Simulation summary

Within rev-vdW-DF2, SiHCl3 adsorbed on Si-terminated NbSi2(10-12) precovered with 16.3 F per nm² (1.53 nm² cell) (remark: this method missed its lab check on clean surfaces; the surface itself rearranges; the layer has a lower arrangement that the search missed; may include a further rebuilding of the surface) is found to have an Ead (negative = bound) of -0.29 eV.
TiCpCl3 adsorbed on Al-terminated γ-TiAl(110) precovered with 17.5 Al per nm² (A = 1.37 nm²) was studied in RPBE//rev-vdW-DF2 (remark: the same calculation in rev-vdW-DF2 missed its lab check on clean surfaces; an adsorbed state may be short-lived), where its Ead (negative = bound) equals 0.05 eV.